a-SiO2 (4.1 OH/nm²), C atom (in C2H7OSi; bonded to 3 H and Si; one of 2 alike) of the adsorbed product of the step O-SiMe2(NMe2)* + H2O → O-SiMe2(OH)* + HNMe2 (earlier: SiMe2(NMe2)2 binds at O-H and loses NMe2 as HNMe2), surface concentration Γ = 0.69 nm⁻² by r2SCAN+rVV10 (remark: one small patch, and a learned potential made the glass; the surface is metastable, as it has a lower form; the product may have lower forms) => r(C-H) 1.09 angstrom, r(C-Si) 1.84 angstrom, height above the topmost non-hydrogen atom of the adsorbate-free surface 1.9 angstrom
β-Si3N4, O_i-P_Si pair, lowest formation energy configuration for each q by DD-r2SCAN (remark: the supercell may bias an open shell's anisotropy; not checked against measurements) => rate of change of formation energy with (001) in-plane biaxial tensile strain at charge 0 -232 meV/%, rate of change of the formation energy with uniaxial-stress tensile strain along [100], q = 0, lowest value over orientations -93 meV/%, strain derivative of the defect formation energy for uniaxial stress along [100] (tensile strain positive), charge state 0, maximum over defect orientations -40 meV/%
aqueous cleavage of the Ge-O bond of GeH(GeH3)2-OH (a cluster model of germanium) by HF with H3O⁺, 3 extra explicit H2O, [preassociated etchant] = 1 M, associative mechanism by ωB97M-V/SMD//B3LYP-D4 (remark: this method missed its lab check; rough, as its top isn't a saddle) => electronic part (gas phase) of the Gibbs activation barrier at 25 °C -64.8 kJ/mol, solvation part of ΔG_act (continuum model, T = 25 °C) 13.9 kJ/mol, ZPE contribution to ΔG‡ at 25 °C 10.5 kJ/mol, thermal correction to ΔH‡ at 25 °C (ZPE not included) 4.2 kJ/mol, entropic component of the activation free energy (−TΔS, 25 °C) 46.2 kJ/mol
gallium zinc oxide (amorphous, 1 Ga per 5 Zn), O atom (bonded to 1 Ga and 2 Zn; 2.90 Å from the defect) at an O vacancy (charge 0; the missing O was bonded to 1 Ga and 2 Zn; nearest metals Ga at 1.6 Å, Zn at 1.6 Å, Zn at 1.7 Å, Zn at 3.2 Å and Ga at 3.3 Å) by r2SCAN meta-GGA (remark: not checked against measurements; a learned potential made the glass; with the core hole its sign may differ) => O 1s BE shift (initial state only) vs. mean O BE of the defect-free film -0.32 eV, defect-induced initial-state shift in the O 1s binding energy of the same atom -0.05 eV
CCH2CHC/Rh(211) adsorption system by rev-vdW-DF2 => smallest bond length between C of the adsorbate and Rh of the surface 1.92 angstrom, longest C-C bond length in the adsorbate 1.51 angstrom, length of the longest C-H bond within the adsorbed species 1.11 angstrom
a-HfO2 (6.7 OH/nm²), reaction O-H* + HfCp2Me2 → O-Hf(C5H5)Me2* + CpH (HfCp2Me2 = bis(cyclopentadienyl)dimethylhafnium) at a full inhibitor layer of (dimethylamino)trimethylsilane (bound by SiMe3(NMe2) + H* → SiC3H9* + C2H7N; 2.5 per nm²), less one molecule per cell,, surface cell area 1.19 nm², p = 10 Pa by transition-state theory on optB88-vdW//r2SCAN+rVV10 (remark: not checked against measurements; from a constrained structure, not a true saddle; one patch of a glass that a learned potential made; with estimated vibrations) => common logarithm of the net per-site reaction rate in s⁻¹ at 150 °C, competition from other reactions ignored -16.6, common logarithm of the net per-site reaction rate in s⁻¹ at 250 °C, competition from other reactions ignored -13.6, common logarithm of the net per-site reaction rate in s⁻¹ at 350 °C, competition from other reactions ignored -11.8
polar orthorhombic Hf0.5Zr0.5O2 with Ti substituting for 6.25% of the cations, uniform cation-plane-crossing switching path through Pbcm (oxygen crosses), (001) film, ε_biax = 0%, one quasirandom Hf15Zr15Ti2O64 cell by r2SCAN meta-GGA (remark: the same calculation in r2SCAN+rVV10 missed its lab check; real films switch at far lower fields) => intrinsic switching field from the maximum slope of the energy path, forward 15.5 MV/cm, intrinsic coercive field from max. dE/dP along the path, backward switching 15.6 MV/cm
Sr-In compound SrIn3 (space group P63/mmc), r2SCAN-optimized geometry by HSE06 + Boltzmann transport with a constant mean free path (remark: the same calculation in r2SCAN missed its lab check) => ordinary R_H (B ∥ a, B → 0, 295 K) 2.00 ×10⁻¹⁰ m³/C, normal Hall coefficient at 295 K in a weak magnetic field parallel to c (negative for n-type conduction) 7.64 ×10⁻¹⁰ m³/C, direction-averaged ordinary low-field Hall coefficient R_H at 295 K (negative for electrons) 3.88 ×10⁻¹⁰ m³/C
orthorhombic Pca2_1 Hf0.5Zr0.5O2 with Al and Sc on 3.12% and 3.12% of the cation sites and compensating V_O on 1.56% of the O sites, cell and ions relaxed to zero stress, single Hf15Zr15AlScO63 SQS cell by r2SCAN meta-GGA (remark: not checked against measurements) => a 5.264 angstrom, lattice parameter b 5.048 angstrom, lattice constant c 5.085 angstrom
vanadium silicide VSi2 (space group P6222), Ni_Si by RPBE + defect scattering theory (remark: not checked against measurements; only the initial slope, as a whole at.% may add far less) => orientationally averaged specific residual resistivity (dilute limit) 50.2 μΩ cm per at.%
amorphous 1:1:4 indium-gallium-zinc oxide, Zn atom (bonded to 4 O; 3.82 Å from the defect) at interstitial H (charge -1; as H on metal; nearest metals Zn at 1.7 Å, Zn at 1.8 Å, Zn at 2.2 Å, Zn at 2.7 Å and Zn at 2.9 Å) by HSE06 on r2SCAN geometries (remark: such values missed their lab check; a learned potential made the glass; usually not the lowest form at this charge; the sign means little, as η is near 1) => ⁶⁷Zn quadrupole coupling constant (C_Q) 10.9 MHz
bare Cu(111), surface Cu atom (bonded to 9 Cu, and to 2 Ge of the adsorbate; 0.2 Å above the adsorbate-free surface's top heavy atom) beside intact adsorbed Ge2H6, coverage 1.14 per nm² by r2SCAN+rVV10 (remark: partly dissociated, with a bond stretched by over 18%; at best metastable, as a reacted form is lower) => shortest Cu–Cu bond length 2.54 angstrom, d_max(Cu–Cu) 2.66 angstrom, shortest Cu–Ge_ads bond distance 2.43 angstrom, length of the longest copper–germanium bond to the adsorbed species 2.44 angstrom
H:Ge(100)-(2×1) with one Ge–H bond per dimer atom, ordered monolayer of the alkene C20H40 (Ge-H* + R-CH=CH2 → Ge-CH2CH2R*, R = octadecyl), 3.13 molecules/nm², 1 per cell by rev-vdW-DF2 => number of gauche defects in the chains 0 per cell, average number of bonds to the surface 1 per molecule, d(C_mol–Ge_surf) 2.00 angstrom
AlN(0001) with adsorbed H, reaction GaH(g) + H* → GaH2* (insertion in a surface bond) at a surface Al atom, 75% H coverage of the top-layer atoms, lateral cell area 1.00 nm² by HSE06-D3(BJ)//r2SCAN+rVV10 (remark: not checked against measurements) => activation barrier relative to the adsorbed state 1.38 eV, TS energy vs. separated reactants -1.59 eV, reverse reaction barrier 1.38 eV
reaction [Cu(H2O)4]⁺ + C2H3N4⁻ ⇌ [Cu(C2H4N4)(OH)] + 3 H2O in aqueous solution, ligand, in any protonation state: 3-amino-1,2,4-triazole by r2SCAN-D4/SMD//B3LYP-D4 with no outer waters (remark: the same calculation in ωB97M-V/SMD missed its lab check; the method's mean absolute error on like measurements is 8.8 log units) => log stability constant (log₁₀ K) at 25 °C 19.5
unsupported (110) slab of rutile GeO2 (space group P42/mnm) containing 4 cation layers, 2×1 slab, coverage of 1 H2O per 36 Å² on each face by PBEsol on r2SCAN+rVV10 geometries (remark: not checked against measurements; sensitive to the arrangement of H) => absolute vacuum-level difference between the two surfaces 0.00 eV
bare (111) face of platinum, MoO2Cl2 adsorbed on a full inhibitor layer of 3-hexyne (bound by hexyne → C6H9* + ½ H2; 3.0 per nm²), A = 1.67 nm² per cell by r2SCAN+rVV10 (remark: not checked against measurements) => E_ads of the molecule (negative = bound) -0.73 eV
alpha-Al2O3, Fe_i by DD-RSH-CAM => shortest Fe–O bond length, q = +5 1.82 angstrom, shortest Fe–O bond length, q = +3 1.93 angstrom, shortest Fe–O bond length, q = +2 1.99 angstrom, shortest Fe–O bond length, q = +1 2.05 angstrom, shortest Fe–O bond length, q = -1 2.07 angstrom, shortest Fe–O bond length, q = -2 2.12 angstrom
H–Li pair (neutral atoms, isolated), lowest electronic state found, head-on collision, vs. center-of-mass energy by scalar-relativistic r2SCAN (remark: not checked against measurements) => distance of closest approach at 1 eV 0.942 angstrom, distance of closest approach at 3 eV 0.838 angstrom, distance of closest approach at 10 eV 0.635 angstrom, distance of closest approach at 30 eV 0.3918 angstrom, distance of closest approach at 100 eV 0.1934 angstrom, distance of closest approach at 300 eV 0.0945 angstrom
reaction cyclo[CH2CHCHCHCHCH]* → C6H6* + H* on N/Ti-terminated TiN(100) by harmonic transition-state theory on r2SCAN+rVV10//rev-vdW-DF2 (remark: the same calculation in rev-vdW-DF2 missed its lab check on barriers) => log10 of the rate constant of the forward reaction in s⁻¹ at 200 °C 6.3, log10 of the rate constant of the forward reaction in s⁻¹ at 300 °C 7.6, log10 of the rate constant of the forward reaction in s⁻¹ at 400 °C 8.5, log10 of the reverse rate constant in s⁻¹ at 300 °C, per site at unit coverages 7.7
bare (110) face of tungsten, reaction C2H5S* → C2H5* + S* at a full inhibitor layer of ethanethiol (bound by EtSH → C2H5S* + ½ H2; 6.1 per nm²), A = 1.48 nm² per cell by optB88-vdW//r2SCAN+rVV10 (remark: r2SCAN+rVV10 missed its lab check on layers' densities and losses; other bonds change too) => E_a 0.65 eV
amorphous 2:1:1 indium-gallium-zinc oxide, O atom (bonded to 2 In and 1 Ga; 3.74 Å from the defect) at interstitial H (charge -1; as a hydroxyl; nearest metals Ga at 2.3 Å, Zn at 2.5 Å, In at 2.7 Å, In at 2.8 Å and Zn at 2.8 Å) by LAK on r2SCAN geometries (remark: such values missed their lab check; a learned potential made the glass; it may ionize in a larger cell; metals trap two of the electrons, and in HSE06 such forms are almost never as stable as charge +1; includes a lasting rearrangement of the glass) => electric quadrupole coupling constant C_Q of the O-17 nucleus 3.98 MHz
bare C54-phase TiSi2(001), Si atom (bonded to 3 H and N, and to Si and Ti of the surface) of intact adsorbed trisilylamine, surface concentration Γ = 0.64 nm⁻² by r2SCAN ΔSCF on r2SCAN+rVV10 geometries (remark: not checked against measurements; the thin slab distorts; the surface is metastable, as it has a lower form; at best metastable, as a reacted form is lower; a bond of the surface opens) => Si 2p3/2 binding energy shift relative to Si bonded to 3 H and N in gas-phase SiH3(NSi2H6), with the work function of the adsorbate-free surface added -2.80 eV, initial-state part of the Si 2p3/2 shift (relative to Si bonded to 3 H and N in gaseous SiH3(NSi2H6), after adding the adsorbate-free surface's work function) 0.34 eV, final-state (screening) part of the Si 2p3/2 shift (relative to Si bonded to 3 H and N in gaseous SiH3(NSi2H6), after adding the adsorbate-free surface's work function) -3.14 eV
a shorted capacitor of polar (Pca21) HfO2 (001) between B-ended ZrB2(0001) electrodes, 8 cation planes thick, AlB2-type ZrB2 strained to fit the film, abrupt single-domain model, polarization counted from cubic fluorite by r2SCAN+rVV10 (remark: this method missed its lab check; includes any change in the interface's bonding) => change in the interfacial barrier E_C − E_F on ferroelectric switching (P away from minus toward the electrode) -0.74 eV, thick-film-scaled ΔΦ_B for electrons (P away from electrode − P toward electrode) -0.61 eV, eff. screening length -0.049 angstrom